Q: What does ωB97M-V/SMD//B3LYP-D4 give for the reaction of HF with InF₂(H₂O)–OIn(OH)₂(H₂O) (model compound for In₂O₃) that cleaves the In–O linkage in aqueous solution (3 further explicit waters, etchant at 1 mol/L, a path on which the metal first binds the new group) (remark: this method missed its lab check; includes the metal's uptake of water; the metal may hold too few waters; forms with a further bridge, which can be much lower, were left out)?
A: The Gibbs energy of the reactant complex relative to the separated reactants (25 °C) is -86.4 kJ/mol, the Gibbs energy of the first transition state relative to the separated reactants (In-F forms, 25 °C) is -52.6 kJ/mol and the Gibbs energy of the product complex relative to the separated reactants (25 °C) is -71.8 kJ/mol.